{"formula": "HgZnTe2", "sg": "P1", "case": "neutral Zn interstitial, 24-atom cell, from the pure elements", "xc": "hybrid DFT (HSE06)", "remark": "doubtful: it includes the strain energy of another functional's geometry", "formation energy E_f [eV]": 0.77}
{"formula": "Zr2VAl3", "sg": "R-3m, rhombohedral", "case": "neutral point defect v_Zr, 24-atom supercell, referenced to the pure elements", "xc": "DFT-PBEsol", "formation energy E_f [eV]": 3.17}
{"formula": "MgY3Sc3Se8", "sg": "R-3m", "case": "neutral Y vacancy, 30-atom cell, from the pure elements", "xc": "hybrid DFT (HSE06)", "remark": "doubtful: it includes the strain energy of another functional's geometry", "formation energy E_f [eV]": 1.48}
{"formula": "Sr2Sb2O7", "sg": "Imma", "case": "neutral Sb vacancy (site 1 of 2), 44-atom cell, from the pure elements", "xc": "hybrid DFT (HSE06)", "formation energy E_f [eV]": 14.66}
{"formula": "Mg3RhAg", "sg": "Cmcm, orthorhombic", "case": "neutral point defect V_Rh, 30-atom supercell, referenced to the pure elements", "xc": "DFT (r2SCAN)", "formation energy E_f [eV]": 1.33}
{"formula": "Ba2Rh", "sg": "P-3m1", "case": "neutral Ba vacancy (site 1 of 3), 36-atom cell, Ba-rich", "xc": "WC", "remark": "doubtful: it includes the strain energy of another functional's geometry", "formation energy E_f [eV]": 3.36}
{"formula": "Pd6AgBi", "sg": "P4/mmm", "case": "neutral Bi vacancy, 32-atom cell, from the pure elements", "xc": "DFT-PBEsol", "formation energy E_f [eV]": 3.18}
{"formula": "Au4In10Bi", "sg": "P-1", "case": "neutral Bi-on-Au antisite (site 2 of 2), 30-atom cell, from the pure elements", "xc": "PET-OMat-S (machine-learned potential)", "formation energy E_f [eV]": 1.28}
{"formula": "In7GaP7As", "sg": "Pm, monoclinic", "case": "neutral point defect V_In (site 5 of 7), 32-atom supercell, referenced to the pure elements", "xc": "DFT (r2SCAN)", "formation energy E_f [eV]": 4.39}
{"formula": "Mg2Cd3SSe4", "sg": "Cm, monoclinic", "case": "neutral point defect V_Se (site 2 of 4), 30-atom supercell, referenced to the pure elements", "xc": "DFT-PBEsol", "formation energy E_f [eV]": 2.60}
{"formula": "Na4Ag2PSb", "sg": "Amm2", "case": "neutral Sb vacancy, 32-atom cell, from the pure elements", "xc": "PBEsol+D3(BJ)", "remark": "doubtful: it includes the strain energy of another functional's geometry", "formation energy E_f [eV]": 2.72}
{"formula": "Nb2Sn2S7Se", "sg": "P3m1, trigonal", "case": "neutral point defect V_Nb (next to 3 S and 3 Se), 36-atom supercell, referenced to the pure elements", "xc": "BEEF-vdW", "remark": "doubtful: it includes the strain energy of another functional's geometry", "formation energy E_f [eV]": 3.79}
{"formula": "SbBrCl3", "sg": "P1, triclinic", "case": "neutral point defect V_Br (site 1 of 2), 30-atom supercell, referenced to the pure elements", "xc": "r2SCAN+D3(BJ)", "formation energy E_f [eV]": 1.14}
{"formula": "UIr2Si2", "sg": "I4/mmm", "case": "neutral U vacancy, 30-atom cell, from the pure elements", "xc": "DFT (r2SCAN)", "remark": "doubtful: it includes the strain energy of another functional's geometry", "formation energy E_f [eV]": 3.39}
{"formula": "ScGaAlN3", "sg": "Cmc21", "case": "neutral Sc vacancy, 24-atom cell, from the pure elements", "xc": "DFT (LDA)", "remark": "doubtful: it includes the strain energy of another functional's geometry", "formation energy E_f [eV]": 9.83}
{"formula": "FrSnBr3", "sg": "Pm-3m, cubic", "case": "neutral point defect V_Fr, 35-atom supercell, referenced to the pure elements", "xc": "PET-MAD-S 1.6+D3(BJ) (machine-learned potential)", "formation energy E_f [eV]": 2.96}